DFT results

Q: What does PBE give for CdZn3Se4 (R3m)?
A: The ΔEf is -0.67 eV per atom.

Q: What does rev-vdW-DF2 give for ordered MoS0.5Te1.5 (#156) (P3m1 ordering, 18% unlike pairs)?
A: The ΔEf is -0.40 eV per atom.

Q: What does SevenNet-0 (machine-learned potential) give for AuCu3-type ScPd3?
A: The ΔEf is -0.89 eV per atom.

Q: What does r2SCAN give for ZnSnBi2 (#160) (remark: doubtful: it includes the strain energy of another functional's geometry)?
A: The ΔEf is 0.07 eV per atom.

Q: What does PBEsol give for Mg3SeTe2 (#164)?
A: The ΔEf is -0.95 eV per atom.

Q: What does rev-vdW-DF2 give for CrAsCl (#156) (remark: not the ground state)?
A: The ΔEf is -0.29 eV per atom.

Task: estimate the PBE result for LaIn2Sn (#123).
Answer: ΔEf -0.54 eV per atom

Task: estimate the PBE+D3 result for ordered InP0.5Sb0.5 (#156) (remark: doubtful: it includes the strain energy of another functional's geometry).
Answer: ΔEf -0.13 eV per atom

Q: What does PBE give for vacancy-ordered double perovskite Rb2HfCl6 (#225)?
A: The ΔEf is -2.03 eV per atom.

Task: estimate the PBEsol result for LiLu4ScS8 (#216).
Answer: ΔEf -1.94 eV per atom

Task: estimate the SevenNet-l3i5+D3(BJ) (machine-learned potential) result for NaCa2Ta3O10 (P4/mmm).
Answer: ΔEf -2.86 eV per atom

Q: What does PBE+D3(BJ) give for SrPbPI (#25)?
A: The ΔEf is -0.69 eV per atom.

Task: estimate the SevenNet-l3i5 (machine-learned potential) result for Cd5Zn2O7 (#12).
Answer: ΔEf -1.07 eV per atom

Q: What does LDA give for AuScZn2 (#225)?
A: The ΔEf is -0.54 eV per atom.

Q: What does PBE+D3(BJ) give for ordered InTe0.25Se0.25S0.5 (#156)?
A: The ΔEf is -0.46 eV per atom.

Task: estimate the PBE result for ordered Mg0.2Cd0.8Te (#44).
Answer: ΔEf -0.54 eV per atom

Q: What does MACE-MPA-0 (machine-learned potential) give for ScNbO4 (P21)?
A: The ΔEf is -3.14 eV per atom.

Task: estimate the r2SCAN result for VSSe (#156) (remark: doubtful: it includes the strain energy of another functional's geometry).
Answer: ΔEf -0.90 eV per atom

Q: What does PBE give for V17Au3Sn6 (#157)?
A: The ΔEf is 0.07 eV per atom.

Task: estimate the rev-vdW-DF2 result for Ta3Si4C5Ge2 (Cm) (remark: doubtful: it includes the strain energy of another functional's geometry).
Answer: ΔEf 0.17 eV per atom

Task: estimate the PBEsol result for Ta2NbN3 (#187).
Answer: ΔEf -1.18 eV per atom

Q: What does r2SCAN+rVV10 give for RhNiCuAl3 (#63)?
A: The ΔEf is -0.50 eV per atom.

Q: What does LDA give for Hf2Ti2AlN5 (#44) (remark: doubtful: it includes the strain energy of another functional's geometry)?
A: The ΔEf is -1.99 eV per atom.

Q: What does PBE give for MgMn2Se3 (#63)?
A: The ΔEf is -0.67 eV per atom.